Computed values

According to WC, a neutral Li interstitial in half-Heusler NbIrGe in F-43m (24-atom cell, from the pure elements) (remark: doubtful: it includes the strain energy of another functional's geometry) has an energy of formation of 0.13 eV.
According to hybrid DFT (HSE06), a neutral interstitial nitrogen atom (N<sub>i</sub>) in SnTiMg<sub>2</sub> in P4/mmm (32-atom cell, from the pure elements) (remark: doubtful: it includes the strain energy of another functional's geometry) has an energy of formation of -1.94 eV.
At the DFT (PBEsol) level, a neutral phosphorus vacancy (VP) (site 3 of 3) in CuGe<sub>2</sub>P<sub>3</sub> in Cc (36-atom cell, from the pure elements) shows an energy of formation of 1.82 eV.
At the PET-MAD-S 1.6 (machine-learned potential) level, a neutral Cu vacancy (site 3 of 3) in CaCu12 in C2/m (26-atom cell, Ca-rich) shows an energy of formation of 1.01 eV.
According to r2SCAN+SOC, a neutral tellurium vacancy (VTe) in AlCuSeTe in I2<sub>1</sub>2<sub>1</sub>2<sub>1</sub> (32-atom cell, from the pure elements) (remark: doubtful: it includes the strain energy of another functional's geometry) has an energy of formation of 3.06 eV.
According to MACE-MPA-0 (machine-learned potential), a neutral lanthanum vacancy (VLa) (next to 4 Bi and 8 La) in BiSnLa<sub>6</sub> in P4/mmm (32-atom cell, from the pure elements) has an energy of formation of 0.85 eV.
According to hybrid DFT (HSE06), a neutral C interstitial in Cu2Zn3 in Fdd2 (30-atom cell, Zn-rich) (remark: doubtful: it includes the strain energy of another functional's geometry) has an energy of formation of 3.93 eV.
At the PET-OMAD-S (machine-learned potential) level, neutral antisite niobium on the zirconium sublattice (NbZr) (site 1 of 2) in NbTi<sub>2</sub>Zr<sub>2</sub>N<sub>5</sub> in R3m (40-atom cell, from the pure elements) shows an energy of formation of 1.36 eV.
At the hybrid DFT (HSE06) level, a neutral platinum vacancy (VPt) (14-fold site) in Ni<sub>4</sub>Pt<sub>3</sub>Ge<sub>4</sub> in P3m1 (33-atom cell, from the pure elements) (remark: doubtful: it includes the strain energy of another functional's geometry) shows an energy of formation of 1.32 eV.
At the AM05 level, a neutral Hf interstitial in Hf3Fe2In in P4/mmm (24-atom cell, from the pure elements) (remark: doubtful: it includes the strain energy of another functional's geometry) shows an energy of formation of 6.45 eV.
At the r2SCAN+D3(BJ) level, a neutral selenium vacancy (VSe) (site 2 of 4) in Pt<sub>2</sub>SnS<sub>2</sub>Se<sub>4</sub> in Cm (36-atom cell, from the pure elements) shows an energy of formation of 2.24 eV.
At the MACE-MPA-0 (machine-learned potential) level, a neutral cobalt vacancy (VCo) (next to 5 Ag, 2 Co and 5 Cu) in Cu<sub>2</sub>Ag<sub>3</sub>Co<sub>2</sub> in Cm (35-atom cell, from the pure elements) shows an energy of formation of -0.25 eV.
At the rMS-RPBEl level, a neutral Nb vacancy in ScNb2Si2 in P4/mbm (30-atom cell, from the pure elements) (remark: doubtful: it includes the strain energy of another functional's geometry) shows an energy of formation of 3.64 eV.
According to DFT (PBEsol), a neutral Ga interstitial in Ga5N2As3 in C2 (30-atom cell, from the pure elements) has an energy of formation of 2.99 eV.
According to OFR2, a neutral yttrium vacancy (VY) (next to 3 S and 3 Se) in Y<sub>3</sub>SeS<sub>2</sub> in P-3m1 (24-atom cell, from the pure elements) (remark: doubtful) has an energy of formation of 0.79 eV.
At the DFT (r2SCAN) level, a neutral platinum vacancy (VPt) in PtZrSi<sub>2</sub> in P2<sub>1</sub>/m (32-atom cell, from the pure elements) shows an energy of formation of 3.30 eV.
At the r2SCAN+D3(BJ) level, a neutral antimony vacancy (VSb) in AlSbSe<sub>4</sub> in C2/m (36-atom cell, from the pure elements) shows an energy of formation of 3.05 eV.
At the rev-vdW-DF2 level, neutral antisite gallium on the antimony sublattice (GaSb) (next to 1 Al and 3 Ga) in Al<sub>2</sub>Ga<sub>4</sub>P<sub>3</sub>Sb<sub>3</sub> in Pm (24-atom cell, from the pure elements) (remark: doubtful: it includes the strain energy of another functional's geometry) shows an energy of formation of 0.49 eV.
According to r2SCAN+SOC, a neutral tin vacancy (VSn) in SnCa<sub>2</sub>GeSe<sub>4</sub> in P2/m (32-atom cell, from the pure elements) (remark: doubtful: it includes the strain energy of another functional's geometry) has an energy of formation of 1.06 eV.
At the DFT (PBEsol) level, a neutral strontium vacancy (VSr) (8-fold site) in In<sub>2</sub>ZnSr<sub>2</sub> in C2/m (30-atom cell, from the pure elements) shows an energy of formation of 2.19 eV.
According to DFT (PBEsol), neutral antisite molybdenum on the tungsten sublattice (MoW) in Co<sub>5</sub>MoWNb in Amm2 (32-atom cell, from the pure elements) has an energy of formation of 0.02 eV.
At the DFT (r2SCAN) level, a neutral platinum vacancy (VPt) in AgPtF<sub>6</sub> in R-3 (32-atom cell, from the pure elements) shows an energy of formation of 6.39 eV.
According to rev-vdW-DF2, a neutral Ge vacancy (site 5 of 6) in Sn4Ge3 in P1 (28-atom cell, Ge-rich) has an energy of formation of 0.96 eV.
According to PET-MAD-S 1.6 (machine-learned potential), a neutral hafnium vacancy (VHf) (site 1 of 2) in Ta<sub>2</sub>Hf<sub>3</sub>C<sub>5</sub> in C2/m (30-atom cell, from the pure elements) has an energy of formation of 6.61 eV.
At the DFT (r2SCAN) level, a neutral germanium vacancy (VGe) (site 1 of 2) in Ru<sub>2</sub>LaBaGe<sub>2</sub> in P4mm (24-atom cell, from the pure elements) shows an energy of formation of 3.52 eV.
At the PET-OMat-S (machine-learned potential) level, a neutral Fe vacancy (next to 6 Fe and 2 Ni) in Fe5Co2Ni in Pm (32-atom cell, from the pure elements) shows an energy of formation of 1.60 eV.
At the optB88-vdW level, a neutral native antimony interstitial (Sb<sub>i</sub>) in CaSb<sub>3</sub> in C2/m (32-atom cell, Sb-rich) (remark: doubtful: it includes the strain energy of another functional's geometry) shows an energy of formation of 1.66 eV.
At the DFT (r2SCAN) level, a neutral tungsten vacancy (VW) in WTiCrN<sub>3</sub> in P3m1 (24-atom cell, from the pure elements) shows an energy of formation of 2.39 eV.
According to r2SCAN+rVV10, neutral antisite calcium on the barium sublattice (CaBa) (site 1 of 2) in Fe<sub>2</sub>CaBa<sub>3</sub>O<sub>9</sub> in P-3m1 (30-atom cell, from the pure elements) has an energy of formation of 0.63 eV.
At the PET-OMat-S (machine-learned potential) level, a neutral titanium vacancy (VTi) in TiCu<sub>4</sub>Te<sub>4</sub> in I-42m (36-atom cell, from the pure elements) shows an energy of formation of 2.58 eV.
According to MACE-MPA-0 (machine-learned potential), a neutral vanadium vacancy (Vac<sub>V</sub>) in GeCr<sub>2</sub>VSe<sub>6</sub> in R3 (40-atom cell, from the pure elements) has an energy of formation of 2.10 eV.
According to MACE-MPA-0 (machine-learned potential), a neutral H interstitial in Zr2TiC3 in I4/mmm (30-atom cell, from the pure elements) has an energy of formation of 0.35 eV.